Simulation summary

Q: What does r2SCAN+rVV10 give for the Zn2SI2(11-21) surface in P3m1?
A: The surface energy is 0.2 J m⁻².

Q: What does r2SCAN give for SrAu2SnSe4 in C2221?
A: The enthalpy of formation is -0.8 eV per atom.

Task: estimate the r2SCAN result for ScZr2C2N in P-3m1.
Answer: net spin moment 0.0 Bohr magnetons per atom

Q: What does r2SCAN+rVV10 give for Ta3Se7 in Pmmn?
A: The volume per atom is 22 Å^3/atom.

Q: What does r2SCAN+rVV10 give for BeCdSi2As4 in I-4?
A: The volume per atom is 21 Å^3/atom.

Q: What does r2SCAN+rVV10 give for NaLi6Be4Mo9Si14N36 in Amm2?
A: The net spin moment is 0.0 Bohr magnetons per atom.

Q: What does r2SCAN give for Tc3Si in P42/n?
A: The volume per atom is 14 Å^3/atom.

Q: What does r2SCAN+rVV10 give for GaTi4Se8I in R3m?
A: The enthalpy of formation is -1.1 eV per atom.

Q: What does r2SCAN give for the sodium molybdate(21-31) surface in R-3?
A: The IP is 6.5 eV.

Q: What does r2SCAN give for Mg4ZnS5 in P21?
A: The net spin moment is 0.0 Bohr magnetons per atom.

Q: What does HSE06 with spin-orbit coupling where it matters, averaged at 300 K, over all directions give for BaIr2S4 in P21/m (carriers: holes)?
A: The average hole effective mass (HSE06) is 1.17 mₑ.

In experiments on BiIrS (P213), the density is 12.41 g/cm³ (pyrite type, 298 K, ordered, X-ray density).
Task: estimate the r2SCAN result for BiIrS in P213.
Answer: volumetric mass density 12.15 g/cm^3, E_compound − E_competing phases -29 meV per atom and atomisation energy per atom 4.44 eV per atom